formula  space group  theory  result  expt.
ilmenite-type VMnO₃  P1̄  r²SCAN+U+rVV10  ρ_calc 4.86 g cm⁻³  -
Fe₂O₃ (iron(III) oxide)  P1  r²SCAN+U  ρ_calc 4.85 g cm⁻³  Fe2O3 (R-3c): density 5.3 g/cm³ (native mineral)
niobium iron cobalt boride Nb₂FeCoB₂  Pmc2₁  r²SCAN  ρ_calc 8.01 g cm⁻³; energy above the lowest-energy combination of other phases 141 meV/atom; cohesive energy of the solid 6.27 eV/atom; Fermi-level density of states 0.40 per eV per atom  -
CsZnAlSb2  I-4m2  r²SCAN  ρ_calc 4.95 g cm⁻³; energy above the lowest-energy combination of other phases -16 meV/atom; cohesive energy of the solid 2.60 eV/atom; Fermi-level density of states 0.13 per eV per atom  -
AcIBr₂  P2₁/m  rev-vdW-DF2  ρ_calc 6.03 g cm⁻³; energy above the lowest-energy combination of other phases -5 meV/atom  -
half-Heusler GaPtTa  -  PBE  ρ_calc 13.30 g cm⁻³; cohesive energy of the solid 6.01 eV/atom  -
thallium copper iron oxide TlCuFe₂O₄  Fmm2  r²SCAN+rVV10  ρ_calc 5.74 g cm⁻³; energy above the lowest-energy combination of other phases 204 meV/atom; cohesive energy of the solid 4.58 eV/atom  -
nickel gold oxide NiAuO₂  P6₃/mmc  r²SCAN+rVV10  ρ_calc 10.61 g cm⁻³; cohesive energy of the solid 4.42 eV/atom; Fermi-level density of states 0.38 per eV per atom  -